Simulation summary

TiAlO3 [R-3] was studied in mBEEF, where its electronic density of states near the Fermi level (within about 0.2 eV) equals 0.391 states/eV per atom, its spin polarization near the Fermi level equals 100 % and its maximum site-projected spin moment equals 0.917 Bohr magnetons.
In2Ga2N3As [P3m1] (+1.6% uniaxial strain along [0001], other dimensions held) was studied in PBEsol, where its electronic density of states near the Fermi level (within about 0.2 eV) equals 0.099 states/eV per atom, its strain energy equals 2.475 meV per atom and its tension-positive uniaxial stress equals 3.245 GPa.